YCu4Ga (No. 65) by PET-OMAD-S (machine-learned potential) → lowest zone-center optical phonon frequency (negative if imaginary) 58.55 cm-1
TaRuBi (No. 216) by r²SCAN → lowest zone-center optical phonon frequency (negative if imaginary) 137.1 cm-1, direction-averaged lattice contribution to the thermal conductivity at 300 K 13.44 W/(m·K), isotropic average of the lattice thermal conductivity tensor at 300 K in the absence of isotopic disorder 13.51 W/(m·K)
Ta4SnC2P (No. 187) by HSE06 → lowest zone-center optical phonon frequency (negative if imaginary) 76.25 cm-1
Li3BiS4 (No. 121) by PET-OMAD-S (machine-learned potential) → lowest zone-center optical phonon frequency (negative if imaginary) 98.86 cm-1
WRuIr2 (No. 38) by PBEsol → lowest zone-center optical phonon frequency (negative if imaginary) 109.5 cm-1, electron-phonon coupling parameter 0.261, electron mean free path λ (300 K) 13.29 nm
SrPbF6 (No. 166), in the unit cell of SrGeF6 by r²SCAN → lowest zone-center optical phonon frequency (negative if imaginary) -154.4 cm-1
Al4BSb5 (No. 160) by r²SCAN → lowest zone-center optical phonon frequency (negative if imaginary) 39.16 cm-1
wurtzite BeS (No. 186), at a pressure of 4.5 GPa by r²SCAN → lowest zone-center optical phonon frequency (negative if imaginary) 163.8 cm-1, direction-averaged lattice contribution to the thermal conductivity at 300 K 165.5 W/(m·K), 300 K lattice thermal conductivity (LTC) transverse to the c axis 168.2 W/(m·K), c-axis phonon thermal conductivity κ_ph at T = 300 K 160.0 W/(m·K), isotropic average of the lattice thermal conductivity tensor at 300 K in the absence of isotopic disorder 179.4 W/(m·K)
Hf2SnSe6 (No. 164) by r2SCAN+D3(BJ) → lowest zone-center optical phonon frequency (negative if imaginary) 17.17 cm-1
CsAlS2 (No. 15) by r²SCAN → lowest zone-center optical phonon frequency (negative if imaginary) 38.11 cm-1, average high-frequency dielectric constant 3.254, polarization-averaged long-wavelength refractive index 1.804
Lu2BiSbO6 (No. 146), biaxially strained by -1% in the (0001) plane by PBEsol → lowest zone-center optical phonon frequency (negative if imaginary) 79.40 cm-1, average high-frequency dielectric constant 5.235, polarization-averaged long-wavelength refractive index 2.288, Δn (n_e − n_o) -0.047
Pt8NiPd (No. 83), biaxially strained by -1.6% in the (001) plane by PBEsol → lowest zone-center optical phonon frequency (negative if imaginary) 95.43 cm-1
MgLa2SiO6 (No. 87), biaxially strained by -1.2% in the (001) plane by PBEsol → lowest zone-center optical phonon frequency (negative if imaginary) 52.26 cm-1, average high-frequency dielectric constant 4.758, polarization-averaged long-wavelength refractive index 2.181, Δn (n_e − n_o) 0.048
VRu2Hg (Fm-3m), at 10 GPa by r²SCAN → lowest zone-center optical phonon frequency (negative if imaginary) 147.8 cm-1
WAl (No. 123), in the unit cell of TiAl by HSE06 → lowest zone-center optical phonon frequency (negative if imaginary) 188.5 cm-1
InGaAl4N6 (No. 156) by PBEsol → lowest zone-center optical phonon frequency (negative if imaginary) 68.98 cm-1, average high-frequency dielectric constant 5.333, direction-averaged lattice contribution to the thermal conductivity at 300 K 91.10 W/(m·K), 300 K lattice thermal conductivity (LTC) transverse to the c axis 119.8 W/(m·K), isotropic average of the lattice thermal conductivity tensor at 300 K in the absence of isotopic disorder 93.32 W/(m·K), polarization-averaged long-wavelength refractive index 2.309
HfPd2Au (No. 139) by PBEsol → lowest zone-center optical phonon frequency (negative if imaginary) 104.6 cm-1
GaAlIn2NAs3 (No. 25) by r²SCAN → lowest zone-center optical phonon frequency (negative if imaginary) -47.82 cm-1
PtSiS (No. 29) by PET-MAD-S 1.6 (machine-learned potential) → lowest zone-center optical phonon frequency (negative if imaginary) 113.4 cm-1, direction-averaged lattice contribution to the thermal conductivity at 300 K 34.14 W/(m·K), isotropic average of the lattice thermal conductivity tensor at 300 K in the absence of isotopic disorder 35.08 W/(m·K)
Ag2Sb (No. 225) by BEEF-vdW → lowest zone-center optical phonon frequency (negative if imaginary) 77.27 cm-1
Ag2SnS2Se (No. 36) by PET-OMat-S (machine-learned potential) → lowest zone-center optical phonon frequency (negative if imaginary) 28.58 cm-1, direction-averaged lattice contribution to the thermal conductivity at 300 K 0.477 W/(m·K), isotropic average of the lattice thermal conductivity tensor at 300 K in the absence of isotopic disorder 0.478 W/(m·K)
BaTiNb2O8 (No. 12) by PBEsol → lowest zone-center optical phonon frequency (negative if imaginary) 27.26 cm-1, average high-frequency dielectric constant 4.122, polarization-averaged long-wavelength refractive index 2.030
TaMoS3Te (No. 156), biaxially strained by -1% in the (0001) plane by r2SCAN+D3(BJ) → lowest zone-center optical phonon frequency (negative if imaginary) 26.46 cm-1
KLi2Sb (No. 166) by HSE12 → lowest zone-center optical phonon frequency (negative if imaginary) 62.74 cm-1